With HSE06, we obtain for orthorhombic SnCrLiO₄ (Imma) a magnetic moment of 0.00 μB/atom.

Calculations on rhombohedral Sr₆ScAlB₆O₁₈ (R-3) with r2SCAN yield a magnetic moment of 0.00 μB/atom.

Calculations on filled skutterudite Fe₄SrSb₁₂ with r2SCAN yield a magnetic moment of 0.00 μB/atom.

With r2SCAN, we obtain for tetragonal Mn₂YGeSi (I4mm) a magnetic moment of 0.00 μB/atom.

With r2SCAN+rVV10, we obtain for HgPtTeO6 (P-31c) a magnetic moment of 0.00 μB/atom.

Calculations on monoclinic In₃AsTe₃ (Cm) with r2SCAN+rVV10 yield a magnetic moment of 0.00 μB/atom.

With r2SCAN+rVV10, we obtain for Cd2Ge2Sb3P (C2) a magnetic moment of 0.00 μB/atom.

With HSE06, we obtain for monoclinic CuSr₂SeO₆ (C2/m) a magnetic moment of 0.00 μB/atom.

Calculations on rhombohedral Al₃Se (R-3m) with r2SCAN+rVV10 yield a magnetic moment of 0.00 μB/atom.

With r2SCAN, we obtain for hexagonal PbInBa (P6₃/mmc) a magnetic moment of 0.00 μB/atom.

With r2SCAN, we obtain for Pr2C2Te (C2/c) (remark: 4f moments left out) a magnetic moment of 0.00 μB/atom.

With r2SCAN+rVV10, we obtain for tetragonal AlLiGeSe₄ (I-4) a magnetic moment of 0.00 μB/atom.